Calculated properties

formula & case & functional & remark & oxygen-17 isotropic hyperfine coupling (HFC) [MHz] & smallest-magnitude principal value of the ¹⁷O hyperfine tensor [MHz] & intermediate-magnitude principal component of the oxygen-17 hyperfine interaction [MHz] & principal ¹⁷O HFCC (largest in magnitude) [MHz] \\
\hline
amorphous InGaZnO4 of low density (5.53 g/cm³) & O atom (neighbours Ga at 1.83 Å (which has 4 O), Zn at 1.99 Å (4 O), In at 2.06 Å (4 O); 2.72 Å from the defect) at an O vacancy (charge +1; the missing O was bonded to 3 In; nearest metals In at 1.9 Å, In at 2.0 Å, In at 2.6 Å, Ga at 2.9 Å and In at 3.1 Å) & HSE06 on r2SCAN geometries & not checked against measurements; a learned potential made the glass; this form is never the stable one in HSE06 & -45.2 & -29.5 & -29.9 & -76.3 \\